zinc-blende GaSb in F-43m, Cu on Ga's site, charge -2; r2SCAN; Bader charge of Sb (mean over 4 atoms 2.5 Å from the defect's centre): -0.23 e; Bader charge of Ga (mean over 12 atoms 4.3 Å from the defect's centre): 0.30 e
AlN in P6$_{3}$mc, No. 186, cleavage through a sheet of Sb on N sites in the (10-10) plane, wurtzite-type, Sb sheet concentration 1.62 nm⁻², i.e. 1 per 4 (1×1) cells of the plane, no net charge, interplanar gap of 1.79 Å at the cut, each half ending in Al and N, Sb inside the crystal prior to cleavage; r2SCAN; Bader charge of Sb: -2.10 e; shortest Sb-Al distance: 2.365 Å; expansion normal to the sheet: 0.21 Å
OH-terminated α-cristobalite SiO$_{2}$(101) bearing 4.9 single Si–OH groups per square nanometer, Sb atom (in C2H7NOSb; bonded to O and N, and to O of the surface) of the adsorbed product of the step O-Sb(NMe2)2* + H2O → O-Sb(NMe2)(OH)* + HNMe2 (earlier: Sb(NMe2)3 binds at O-H and loses NMe2 as HNMe2), areal coverage of 0.61 per square nanometer; r2SCAN on r2SCAN+rVV10 geometries (remark: the product may have lower forms); Bader charge of Sb (ground state): 1.82 e
Sb_i in amorphous MoN, largest interstitial voids as initial sites, relaxed, arithmetic mean over sites; r2SCAN (remark: a learned potential made the glass); Bader charge of Sb (at rest): 0.05 e; Bader volume of Sb (at rest): 21.7 Å³; magnetic moment of Sb (at rest): 0 μB; distance from Sb to its nearest atom (at rest): 2.44 Å